## orthorhombic MoCr4V2Ta [Pmmm]
WC results
DOS near EF (about ±0.2 eV): 0.667 states/eV per atom

## trigonal Ag2Li7 [P-31m]
DFT (LDA) results
DOS near EF (about ±0.2 eV): 0.376 states/eV per atom
Voigt–Reuss–Hill shear modulus: 11.79 GPa
VRH-averaged elastic modulus E: 31.75 GPa
elastic stiffness constant C11: 60.87 GPa
elastic stiffness constant C12: 28.46 GPa
elastic stiffness constant C13: 17.91 GPa

## Fe2Rh5Pt [I4/mmm], +3% biaxial strain in the (001) plane
BLYP+SOC results
DOS near EF (about ±0.2 eV): 0.992 states/eV per atom
maximum spin magnetic moment on a single atom: 3.049 μ_B
largest orbital moment magnitude on any atom: 0.064 μ_B

## Cd2SeTe [P4/nmm], +3% uniaxial strain along [100]
WC results
DOS near EF (about ±0.2 eV): 0.376 states/eV per atom

## tetragonal Ir4W [I4/m], in the unit cell of WPt4
EV93 results
DOS near EF (about ±0.2 eV): 0.888 states/eV per atom

## tetragonal InFe2Hf2 [P4/mbm], in the unit cell of Ti2Fe2In
AM05 results
DOS near EF (about ±0.2 eV): 0.883 states/eV per atom
spin polarisation of the electronic states near the Fermi level: -24.26 %
maximum spin magnetic moment on a single atom: 1.178 μ_B

## Rh3AgCu2Al2 [Pmmm], +1.6% uniaxial strain along [010]
hybrid DFT (HSE06) results
DOS near EF (about ±0.2 eV): 0.212 states/eV per atom
elastic strain energy: 2.428 meV/atom
axial stress under uniaxial loading (tensile positive): 3.507 GPa

## orthorhombic Ir2Ti [Cmmm]
OFR2 results
DOS near EF (about ±0.2 eV): 0.601 states/eV per atom

## trigonal In3Au3Ni3Pd [P3m1], (0001)-plane biaxial strain: -2.4%, cell clamped out of plane
r2SCAN+rVV10 results
DOS near EF (about ±0.2 eV): 0.467 states/eV per atom

## CrB-type VB
mBEEF results
DOS near EF (about ±0.2 eV): 0.282 states/eV per atom
average electron speed at the Fermi level: 4.099 10⁵ m/s

## orthorhombic Bi3SnGaZn [Imm2], in the unit cell of ZnGaSnSb3
optB86b-vdW results
DOS near EF (about ±0.2 eV): 0.113 states/eV per atom

## Mn2SeTe [Pmmn], +3% biaxial strain in the (001) plane
SCAN+rVV10 results
remark: not the ground state
DOS near EF (about ±0.2 eV): 0.135 states/eV per atom
spin polarisation of the electronic states near the Fermi level: 70.86 %
maximum spin magnetic moment on a single atom: 4.528 μ_B

## LaAg2Si2 [I4/mmm]
LDA (VWN) results
DOS near EF (about ±0.2 eV): 0.268 states/eV per atom

## MgAu5Sn [P4/mmm]
LAK results
DOS near EF (about ±0.2 eV): 0.349 states/eV per atom

## trigonal W2TaS4Se2 [P3m1]
rev-vdW-DF2 results
DOS near EF (about ±0.2 eV): 0.321 states/eV per atom

## tetragonal Ni2MnTa [P4/mmm]
MS1 results
DOS near EF (about ±0.2 eV): 0.337 states/eV per atom
average electron speed at the Fermi level: 3.883 10⁵ m/s
spin polarisation of the electronic states near the Fermi level: -69.56 %
maximum spin magnetic moment on a single atom: 2.092 μ_B